Computed values

With HSE06 ΔSCF on r2SCAN+rVV10 geometries, we obtain for a Si atom (bonded to 3 H and N) of intact adsorbed SiH3(NiPr2) on am-HfO<sub>2</sub> with a surface OH concentration of 6.7 per nm² (coverage 0.84 × 10¹⁴ cm⁻²) (remark: not checked against measurements; one small patch, and a learned potential made the glass) a core-level Si 2p3/2 binding-energy shift (relative to Si bonded to 3 H and N in gaseous SiH3(NiPr2)) of -0.72 eV. Calculations on slip by [001] on (110) in RuAl (Pm-3m) (under 2% compressive biaxial strain in the plane) with r2SCAN meta-GGA (remark: not checked against measurements; this method probably overstates the magnetism) yield a unstable stacking fault energy (relaxed only along the normal) of 1024 mJ/m², a fraction of the slip at the energy's maximum (relaxed only along the normal) of 0.5 and a greatest restoring stress (relaxed only along the normal) of 16.74 GPa. Calculations on interstitial Ti in YAG (Y3Al5O12) (Ia-3d) with G0W0 from r2SCAN + r2SCAN relaxation energies (remark: a lower state may be missing; less sure for a partly filled d or f shell; an unsure finite-size correction; the host's gap may be too narrow; not converged with the cell's size; not checked against measurements) yield a transition level above valence band (+4/+3) of 3.19 eV. With r2SCAN-D4//ωB97X-D3(BJ), we obtain for the gas-phase ion-pair formation e⁻ + GeF2(NH2)2 → GeF(NH2)2⁺ + F⁻ + e⁻ (remark: not checked against measurements) a thermochemical threshold energy at 0 K of 9.37 eV. Calculations on an N dangling bond (backed by two Si) with S in place of the N near the interface of SiO2 on Si3N4 (6.0 angstroms inside the Si<sub>3</sub>N<sub>4</sub> (amorphous) from interface 2) with HSE06 hybrid DFT (remark: one site in one model) yield a net spin moment (charge state +2) of 0.00 μB, a length of the S atom's shortest bond, to N (charge state +2) of 1.746 Å and an intrinsic atomic orbital (IAO) charge of the S atom (charge state +2) of 0.02 e. With r2SCAN+rVV10 on rescaled r2SCAN geometries, we obtain for interstitial H in Ag (Fm-3m) (under 1 bar of H2, if no compound forms) a log10 of the solubility in H atoms per host atom (100 °C) of -10.9, a log10 of the solubility in H atoms per host atom (400 °C) of -7.2 and a log10 of the solubility in H atoms per host atom (800 °C) of -5.4. With PBEsol ΔSCF on r2SCAN geometries, we obtain for a complex of the H interstitial and an As-for-Si substitution in 4H-carborundum (4H polytype, charge 0, on the Si site with 4 C at 1.88 to 1.89 Å, atom: As with 1 H at 1.89 Å and 4 C at 1.93 to 1.96 Å, part of the defect) (remark: such values missed their lab check) a core-level As 3d binding-energy shift (relative to As on Si's site at charge +1) of -0.68 eV. With r2SCAN+rVV10, we obtain for a single Cl atom on hydroxylated monoclinic-phase ZrO<sub>2</sub>(001) with a bridging OH density of 7.5 nm⁻² (coverage of 0.93 × 10¹⁴ cm⁻²) (remark: not checked against measurements) an adsorption energy (negative if bound) of -1.34 eV and an adsorption energy (against half a free Cl2 molecule) of -0.03 eV. With r2SCAN+rVV10//rev-vdW-DF2, we obtain for SiHCl on the (110) surface of tungsten (remark: the same calculation in rev-vdW-DF2 missed its lab check; some starts fell apart, so it may be short-lived) a formation energy (against SiH4(g), HCl(g) and H2(g)) of -3.15 eV. With rev-vdW-DF2, we obtain for an adlayer of CH3C on Co/Si-terminated CoSi2(110) (1.21 nm² cell) (remark: not checked against measurements; the surface itself rearranges; lies above a mixture of thinner and denser layers in rev-vdW-DF2) a mean formation energy per adsorbate (9.1 per nm², against CH4(g) and H2(g)) of 2.12 eV. With HSE06-D3(BJ)//r2SCAN+rVV10, we obtain for the etch step (*O)2(*S)SiF + HCl(g) → (*O)2SiClF + *SH (HCl breaking the Si-S back bond; S in place of one of the site's O neighbours) on α-cristobalite SiO2(101) with 4.9 single silanols per nm² (1.63 nm² cell) (remark: r2SCAN+rVV10 missed its lab check on barriers) an activation barrier (from the adsorbed state) of 1.33 eV, a transition-state energy (relative to the separated reactants) of 1.00 eV, a reverse barrier of 0.36 eV and an overall barrier (largest rise from any state to a later one) of 1.33 eV. With harmonic transition-state theory on optB88-vdW//rev-vdW-DF2, we obtain for dissociation of adsorbed AlClF into adsorbed AlF and an adsorbed Cl atom on Al-terminated γ-TiAl(110) (remark: the same calculation in rev-vdW-DF2 missed its lab check on barriers) a log10 of the forward rate constant in s⁻¹ (200 °C) of 8.0, a log10 of the forward rate constant in s⁻¹ (300 °C) of 8.9, a log10 of the forward rate constant in s⁻¹ (400 °C) of 9.5 and a log10 of the backward rate constant in s⁻¹ (300 °C, per site at unit coverages) of 11.9. With r2SCAN-D4/SMD//B3LYP-D4, we obtain for the aqueous Si(OH)<sub>3</sub>-H + OH⁻ reaction (Si-H bond broken) (explicit solvation by 3 further H2O, 1 mol dm⁻³ etchant, by an associative mechanism) (remark: this method missed its lab check; the change with temperature is unreliable) a log10 of the Eyring rate per bond in s⁻¹ (80 °C, 1 mol/L of etchant) of 5.3. With ωB97X-D3(BJ), we obtain for gaseous MgH(OMe)⁻ (doublet, anion of: hydrido(methoxo)magnesium) a Mg-H distance (center to ligand) of 1.778 Å, a Mg-O distance of 1.866 Å and a H-Mg-O angle of 122 degrees. With optB88-vdW//rev-vdW-DF2, we obtain for the reaction Al(acac)I2* → Al(acac)I* + I* on Al-terminated θ-CuAl2(001) (acac: acetylacetonate) (remark: the same calculation in rev-vdW-DF2 missed its lab check) an energy of the transition state relative to the gas-phase reactant of -2.37 eV. With RPBE ΔSCF on r2SCAN+rVV10 geometries, we obtain for a C atom (bonded to 3 H and Si; one of 3 alike) of intact adsorbed SiMe3Cl on clean c-TaN(100) with a distorted structure (coverage 0.65 × 10¹⁴ cm⁻²) (remark: not checked against measurements; the thin slab distorts; the surface is metastable, as it has a lower form; the slab is probably too thin, so it may be 0.4 eV off; at best metastable, as a reacted form is lower; a charge-transfer final state, so the main line may lie higher) a core-level C 1s binding-energy shift (relative to C bonded to 3 H and Si in gaseous SiMe3Cl, after adding the adsorbate-free surface's work function) of -0.85 eV. Calculations on a Bi-for-Al substitution in Al<sub>7</sub>InN<sub>8</sub> (Cm, #8) (atomically ordered alloy, substitution at the 2a Wyckoff site, 4 neighbouring N atoms, average site–N distance 1.91 Å) with r2SCAN with HSE06 band edges (remark: a charge may not be stable) yield a lowest stable charge of -1 e. Calculations on the etch step (*Si)SiF3 + F2(g) → *SiF + SiF4(g) (F2 breaking the last Si-Si back bond; once the site has reacted with 2 F2) on Si(111) covered by 1 ML F (one per top Si atom) (1.15 nm^2 surface supercell) with r2SCAN+rVV10 (remark: not checked against measurements; an adsorbed atom starts beneath the surface; other bonds change too) yield a reaction energy (from the separated reactants to the adsorbed products, before desorption) of -7.29 eV. Calculations on an F atom (in F4S, which has no bond to the surface; bonded to S; accepting an H bond from O; one of 2 alike) of reacted SF6 (split into F4S (with no bond to the surface) and 2 × F (on Ti)) on O/TiN(111) (1 ML in bulk-continuation N sites, 1/3 of the O present as OH) (coverage 1.08 × 10¹⁴ cm⁻²) with r2SCAN ΔSCF on r2SCAN+rVV10 geometries (remark: not checked against measurements; an idealized termination; other products may be lower; a charge-transfer final state, so the main line may lie higher) yield a core-level F 1s binding-energy shift (relative to F bonded to S in gaseous SF6, after adding the adsorbate-free surface's work function) of -5.93 eV and a final-state (screening) part of the F 1s shift (relative to F bonded to S in gaseous SF6, after adding the adsorbate-free surface's work function) of -3.05 eV. With r2SCAN ΔSCF, we obtain for a Ga atom (neighbours O at 1.82, 1.85 and 1.93 Å; H at 1.55 Å; nearest metal In at 3.00 Å; 1.55 Å from the defect) at an O vacancy holding two H (charge 0; as two H on metals; the missing O was bonded to 2 Ga and 1 Zn; nearest metals Ga at 1.9 Å, Zn at 2.1 Å, Ga at 2.2 Å, In at 3.4 Å and Ga at 3.7 Å) in low-density a-InGaZnO<sub>4</sub> model with ρ = 5.24 g·cm⁻³ (remark: not checked against measurements; a learned potential made the glass) a core-level Ga 2p binding-energy shift (relative to its element's mean in the defect-free film) of 0.26 eV. Calculations on Si–Si bond cleavage in the SiGe cluster model SiH(GeH<sub>3</sub>)(SiH<sub>3</sub>)-SiH<sub>3</sub> by HF<sub>2</sub>⁻ in aqueous solution (explicit solvation by 3 further H2O, 1 mol dm⁻³ etchant, by an associative mechanism) with ωB97M-V/C-PCM//B3LYP-D4 (remark: this method missed its lab check) yield a Gibbs energy of the reactant complex relative to the separated reactants (25 °C) of 42.0 kJ/mol, a Gibbs energy of the first transition state relative to the separated reactants (Si-F forms, 25 °C) of 58.6 kJ/mol, a Gibbs energy of the intermediate relative to the separated reactants (adduct, 25 °C) of 56.6 kJ/mol, a Gibbs energy of the second transition state relative to the separated reactants (Si-Si breaks and 2 H transfers, 25 °C) of 126.0 kJ/mol and a Gibbs energy of the product complex relative to the separated reactants (25 °C) of -47.6 kJ/mol. With scalar-relativistic PBE0, we obtain for a neutral Si atom interacting with a neutral P atom in vacuum (state: lowest found, energy reference: free atoms) (remark: not checked against measurements) an interaction energy (0.9 Å apart) of 83.42 eV, an interaction energy (1 Å apart) of 56.50 eV, an interaction energy (1.1 Å apart) of 37.87 eV, an interaction energy (1.2 Å apart) of 24.31 eV, an interaction energy (1.3 Å apart) of 14.44 eV and an interaction energy (1.4 Å apart) of 7.495 eV. With rev-vdW-DF2, we obtain for the elementary step SiH<sub>2</sub>Cl<sub>2</sub>* → SiH<sub>2</sub>Cl* + Cl* on the Si-terminated (210) surface of TiSi (cell with b < c < a) (remark: it probably has a faster way to split) a Si-Cl distance in the transition state (breaking bond) of 2.73 Å, a magnitude of the transition state's imaginary frequency (rigid slab) of 134 cm-1, a net Bader charge on the adsorbate in the transition state of -0.89 e and a zero-point correction to the forward barrier of -0.01 eV. With PBEsol on r2SCAN+rVV10 geometries, we obtain for wurtzite Ga<sub>0.67</sub>Sc<sub>0.33</sub>N(0001) sandwiched between short-circuited N-terminated MoN(0001) electrodes (8 cation layers thick, ordered alloy with zigzag minority-cation chains, NiAs-type MoN strained to match the film, abrupt interfaces, single domain) (remark: the same calculation in r2SCAN+rVV10 missed its lab check; an electrode reconstructed; includes any change in the interface's bonding) a change in the electron barrier on polarization switching (pointing away from the electrode minus toward it) of 0.22 eV.